First-principles data

Within PBEsol, Sn₄S₂SeTe (Pmmm) is found to have a heat of formation of -0.4 eV/atom.
Within PET-OMat-S (machine-learned potential), Nb₃WC₂ (Cm) is found to have an average volume per atom of 14 A^3/atom.
Ti₄NbN₅ (R3̄m) (+1.5% uniaxial deformation along [112̄0]) was studied in PBE, where its calculated energy gap equals 0.0 eV.
Within PET-MAD-S 1.6 (machine-learned potential), Ba₂LaCu₃O₇ (Pmmm) (biaxial ε∥ = +1%, (001) plane) is found to have an average volume per atom of 14 A^3/atom.